When orthorhombic Sc4Sb3Se (space group Cmmm) is calculated with HSE06 hybrid DFT, the B0 is 75 GPa.

When trigonal Sn2ZrS5Se (space group P3m1) is calculated with rVV10, the B0 is 37 GPa.